| formula | functional | result |
|---|---|---|
| Ag3Pd layer on the (111) face of silver held at 50 °C | RPBE | lowest second-layer exchange energy -0.19 eV |
| platinum on the (111) face of iridium (temperature 300 °C, pressure 100 Pa) | RPBE | lowest second-layer exchange energy 0.62 eV; O + H activation energy Ea 0.84 eV; Ea(OH + H) 0.28 eV |
| Ir(111) | RPBE | lowest second-layer exchange energy 0.00 eV; deviation of OH above the scaling line 0.18 eV; dissolution potential (E_diss) 1.16 V |
| Ir(111) with a surface layer of Pd3Sn (T = 110 °C, strain = +1.5%) | Our DFT code (PBE) | lowest second-layer exchange energy 0.94 eV; atop M–CO stretch frequency 420 1/cm; ν(C–O) of atop CO 2054 1/cm |
| Rh3Sn/Rh(111) (ε = −1%, T = 180 °C, p = 100 Pa) | VASP (RPBE) | lowest second-layer exchange energy 0.82 eV; O + H activation energy Ea 1.15 eV; log10(cleaning time/s) 0.42 |
| Ag3Au overlayer on Ag(111) (400 °C, 10000 Pa) | Our DFT code (PBE) | lowest second-layer exchange energy 0.10 eV; O + H activation energy Ea 0.64 eV; Ea(OH + H) 0.62 eV; log10(cleaning time/s) -0.09 |
| Pt-covered Ru(0001) held at 150 °C | VASP (RPBE) | lowest second-layer exchange energy 0.61 eV; atop M–CO stretch frequency 476 1/cm; ν(C–O) of atop CO 2078 1/cm; desorption temperature 318 K; adsorbed CO coverage 0.24 ML |
| Ag3Pd/Pd(111) (ε = −1%, T = 170 °C, p = 2 Pa) | Our DFT code (PBE) | lowest second-layer exchange energy 0.13 eV; O + H activation energy Ea 0.73 eV; log10(cleaning time/s) -1.40 |
| Pt3Sn/Ru/Pt(111) at +1% strain, 150 °C | RPBE | lowest second-layer exchange energy 0.75 eV; adsorption energy per adsorbed CO -0.909 eV |
| Pt/Ni/Ru(0001), 0 °C | Our DFT code (PBE) | lowest second-layer exchange energy 0.33 eV; atop M–CO stretch frequency 472 1/cm; desorption temperature 375 K; adsorbed CO coverage 0.50 ML |
| Pt3Sn overlayer on Ru(0001) (170 °C, 10000 Pa) | RPBE | lowest second-layer exchange energy 1.20 eV; O + H activation energy Ea 0.48 eV; Ea(OH + H) 0.41 eV |
| Pt3Sn/Re/Ir(111) surface (T = 150 °C) | Our DFT code (PBE) | lowest second-layer exchange energy 1.38 eV; atop M–CO stretch frequency 437 1/cm; ν(C–O) of atop CO 2049 1/cm |
| Os3Cu/Os(0001) (ε = +2%, T = 400 °C, p = 100 Pa) | VASP (RPBE) | lowest second-layer exchange energy 1.06 eV; O + H activation energy Ea 1.68 eV; Ea(OH + H) 1.25 eV; log10(cleaning time/s) 4.36 |
| Rh3In/Os(0001) (ε = +2%, T = 110 °C, p = 10000 Pa) | Our DFT code (PBE) | lowest second-layer exchange energy 1.26 eV; O + H activation energy Ea 1.16 eV; log10(cleaning time/s) 0.78 |
| Pt3In/Ir/Re(0001) under +2% strain at 250 °C | VASP (RPBE) | lowest second-layer exchange energy 1.09 eV; adsorption energy per adsorbed CO -0.963 eV; ν(C–O) of atop CO 2059 1/cm |
| Ir3Au/Ru(0001) (ε = −1%, T = 300 °C, p = 10000 Pa) | VASP (RPBE) | lowest second-layer exchange energy 0.08 eV; Ea(OH + H) 0.75 eV; log10(cleaning time/s) -1.66 |